crystal  space group  case  theory  remark  calculated bandgap [eV]
BaCuSe2  P4/nmm  (001) surface, 9.4 Å film  HSE12s  -  0.00
Mn₂Mg₂TeSe₃  Fmm2  -  GW (G0W0@r2SCAN)  not the ground state  2.48
GaAlB₄  Immm  -  OFR2  -  0.00
SrHOI  Pnma  (010)-oriented surface, 10.5 Å thick film  HSE12+SOC  -  4.41
W7Mo5  C2/m  (100) surface, 13.3 Å film  HSE  -  0.00
SnLa₂Se₅  -  (100)-oriented slab, ≈12-Å-thick layer, indices in the ordered crystal's lattice basis  HSE  -  0.00
Ta3Au2  I4/mmm  (001) surface, 22.8 Å film  HSE03  -  0.00
Pt3Zn2  P4/mmm  -  GGA-PBEsol  -  0.00
BaZnO2  Pnma  (100) surface, 9.0 Å film  HSE  -  2.33
Nb₃Ti  Fm-3m  (110)-oriented surface, 4.6 Å thick film  HSE  -  0.00
Ti₄N₃  R-3m  (11-20)-oriented surface, 7.4 Å thick film  HSE  -  0.00
SnRb₂Br₅Cl  I4mm  -  GW (G0W0@PBEsol)  -  3.37